DFT results

| Formula | Symmetry | System | Method | Remark | Result | experiment |
|---|---|---|---|---|---|---|
| MoCr4Nb2Ta | Pmmm | - | MACE-MPA-0 (machine-learned potential) | - | mean atomic volume 14.8 Å^3/atom | - |
| FeY2C | Immm | -0.5% isotropic strain within the (001) plane | PBEsol+DMFT | - | theoretical band gap Eg 0.00 eV | - |
| 6H-SiC | P63mc | - | TM | - | theoretical direct gap Eg,dir 3.045 eV | SiC (3C, F-43m): smallest direct gap 6.0 eV (298 K) |
| CuCo | P-3m1 | - | EAM (force field) | without LO-TO splitting | ω_max(Γ) 264 cm-1 | - |
| Hg2Zn3STe4 | R3m | - | PET-MAD-S 1.6 (machine-learned potential) | - | arithmetic mean of the Voigt and Reuss shear moduli 18.25 GPa; isotropic Young's modulus in the Voigt–Reuss–Hill (VRH) scheme 48.35 GPa; single-crystal elastic constant C11 68.84 GPa; single-crystal elastic constant C12 31.94 GPa; single-crystal elastic constant C13 30.71 GPa; single-crystal elastic constant C33 92.32 GPa | - |
| Ti4FeAu3 | P4/mmm | -1.5% biaxial strain in the (110) plane | r2SCAN | - | mean atomic volume 15.6 Å^3/atom | - |
| Ge2Sb2Se5 | P3m1 | - | r²SCAN+rVV10 | - | mass density 5.870 g/cc; ⟨dNN⟩ 2.742 Å; lattice parameter a 3.911 Å; lattice constant c 33.47 Å | - |
| TlMgO6Br | P312 | - | MACE-MPA-0 (machine-learned potential) | - | mean atomic volume 12.2 Å^3/atom | - |
| AlMn4C2As | P-6m2 | NM calculation | r²SCAN+rVV10 | - | mean atomic volume 10.6 Å^3/atom | - |
| WU2 | I4/mmm | - | optPBE-vdW | - | heat of formation 0.18 eV/atom | - |
| Ge2SnSiO8 | Pmmm | - | PBEsol | - | harmonic mean of the directional hole effective masses 1.430 mₑ; arithmetic mean of the Voigt and Reuss shear moduli 127.7 GPa; isotropic Young's modulus in the Voigt–Reuss–Hill (VRH) scheme 325.0 GPa; ν_VRH 0.273; longitudinal sound speed in the polycrystalline material 8.286 km/s | - |
| SnAgBaNaS4 | I-4 | - | DSH | - | theoretical band gap Eg 2.76 eV | - |
| Ni3Ru7 | C2/m | - | SevenNet-l3i5 (machine-learned potential) | - | arithmetic mean of the Voigt and Reuss shear moduli 77.72 GPa; isotropic Young's modulus in the Voigt–Reuss–Hill (VRH) scheme 211.1 GPa; ν_VRH 0.358; longitudinal sound speed in the polycrystalline material 5.599 km/s; polycrystalline transverse sound velocity 2.635 km/s; θD^el 374.5 K | - |
| AlCr4CuSe8 | F-43m | -2% axial strain in the [110] direction | LDA | - | largest atomic spin magnetic moment 3.249 μB | - |
| HgLiRbKF6 | P42/mmc | - | r²SCAN-L | doubtful: it includes the strain energy of another functional's geometry | relative energy E_rel (reference: F-43m ordering) -0.996 meV per atom | - |
| MnY2S4 | Cmc21 | NM calculation | r2SCAN | - | DOS within ~0.4 eV of EF 0.611 states/eV per atom | - |
| C5H11NO2 | P21/c | under an applied pressure of 6 GPa | DD-PBE0 | - | theoretical direct gap Eg,dir 9.334 eV | - |
| Cr2RhCu | P4/mmm | - | HSE12 | - | mean atomic volume 14.2 Å^3/atom | - |
| Li4CoN2 | Immm | - | r²SCAN+rVV10 | - | mean atomic volume 12.4 Å^3/atom | - |
| HgInBr4 | P-1 | - | GW (G0W0 from r²SCAN) | - | theoretical direct gap Eg,dir 4.196 eV | - |
| MnRuIrMgC | Pmmm | - | r²SCAN+rVV10 | not the ground state | net magnetic moment μ 0.77 Bohr magnetons per atom | - |
| C5H3At2N | Fmm2 | - | r²SCAN+D3(BJ) | - | heat of formation 0.07 eV/atom | - |
| Zn2HgSeTe2 | P3m1 | - | r2SCAN | doubtful: the gap is so narrow that the bands may be inverted | effective mass of electrons 0.05 mₑ | - |
| Sn3TiS4Te4 | C2 | -0.75% isotropic strain within the (100) plane | PBEsol | - | DOS within ~0.4 eV of EF 0.408 states/eV per atom; ΔE vs. the undeformed cell 0.454 meV per atom; mean in-plane stress σ∥ (positive = tensile) -0.292 GPa | - |
| AlSe2 | P-1 | - | rev-vdW-DF2 | - | bulk modulus B 21 GPa | - |
| Pd2YGe2 | I4/mmm | - | LAK | - | mean atomic volume 19.0 Å^3/atom | - |
| Hg3Mg3Se5Te | P3m1 | in the Cd3Hg3Se5Te lattice | PBEsol | - | ⟨dNN⟩ 2.654 Å; average Mg-site bond length (4 nearest neighbors) 2.650 Å | - |
| Cu2ZnHfS4 | Pmn21 | - | PET-OMat-S+D3(BJ) (machine-learned potential) | - | arithmetic mean of the Voigt and Reuss shear moduli 17.99 GPa; isotropic Young's modulus in the Voigt–Reuss–Hill (VRH) scheme 50.26 GPa; ν_VRH 0.397; longitudinal sound speed in the polycrystalline material 4.434 km/s; polycrystalline transverse sound velocity 1.833 km/s; θD^el 230.0 K | - |
| GaNiMo4S8 | F-43m | in the Cr4NiGaS8 lattice | optB86b-vdW | - | DOS within ~0.4 eV of EF 0.456 states/eV per atom | - |
| In3MgCa3Sr | R3m | ordered, space group R3m, 25% unlike pairs | PBEsol | - | theoretical band gap Eg 0.00 eV | - |
| ZnHg5Se5Te | P3 | +3% biaxial strain parallel to (0001), zero out-of-plane strain | r2SCAN | - | theoretical band gap Eg 0.00 eV | - |
| Sn4GePb3 | P3m1 | - | r2SCAN | - | heat of formation 0.15 eV/atom | - |